DFT results

Crystal  Space group  Functional  Density of states within about 0.4 eV of the Fermi level [states/eV per atom]
ScTaCr4  F-43m  WC  0.689
TaNbMoP3  Cm  PBEsol  0.379